Calculations on LaLuSc2O6 [R3] with RPBE yield an average electron effective mass of 1.68 m0.
With DFT (r2SCAN), we obtain for GaAlP2 [R3m] a transverse acoustic velocity v_T in polycrystalline form of 4.132 km/s and a Debye temperature Θ_D from the average sound velocity of 499.8 K.
With PET-OMat-S (machine-learned potential), we obtain for CoPdSi4 [R-3m] a ΔE_f of -0.34 eV/atom.
With BLYP, we obtain for HfZr2CrN4 [P4mm, #99] (remark: not the ground state) a total magnetic moment per atom of 0.35 μB/atom.
With DFT (r2SCAN), we obtain for TiNbCSi [R3m, #160] an atomic volume of 13.6 Å3/atom.
With DFT (PBE), we obtain for IrRhCo8 [P3m1, #156] ((0001)-plane biaxial strain: +1.5%, cell clamped out of plane) a N(E) within ~0.2 eV of E_F of 1.097 states/eV per atom, a spin polarisation in the vicinity of the Fermi level of -38.04 %, a largest single-site spin moment (m_max) of 1.859 μ_B, an elastic strain energy of 8.326 meV per atom and a mean biaxial stress (tension positive) of 7.540 GPa.
Calculations on NiAlF5 [C2/m, #12] (ε_biax = -1.6% in the (001) plane) with DFT (r2SCAN) yield a total magnetic moment per atom of 0.00 μB/atom.
With DFT (PBEsol), we obtain for VNi5Co4 [P4/mmm, #123] a ΔE_f of 0.08 eV/atom.
With PBE+D3(BJ), we obtain for Pb3SiGe4 [P3m1, #156] an atomic volume of 29.6 Å3/atom.
Calculations on AlBN2 [Pmmn, #59] (under an applied pressure of 4 GPa) with PBE0@PBE yield a calculated direct band gap of 5.782 eV.
Calculations on Mg4SnGeSi2N8 [P1] (+2.25% uniaxial strain along [100]) with PET-OMAD-S (machine-learned potential) yield an atomic volume of 11.8 Å3/atom.
Calculations on ZrTaGe2 [Pmm2, #25] (using the TiTaGe2 cell parameters) with DFT (PBE) yield a calculated energy band gap of 0.00 eV.
Calculations on Sc2GaAl2P5 [Imm2] with DFT (LDA) yield a calculated direct band gap of 1.043 eV.
With PET-OMat-S (machine-learned potential), we obtain for Fe3CoPt4Ag4 [Pmm2, #25] (remark: without LO-TO splitting) a highest-frequency Γ mode without LO–TO splitting of 224 cm-1.
Calculations on LuFePt [Imma, #74] with PET-OMat-S (machine-learned potential) yield a B_0 of 118 GPa.
With DFT (LDA), we obtain for spinel MgTi2O4 (under an applied pressure of 2.5 GPa) an atomic volume of 10.4 Å3/atom.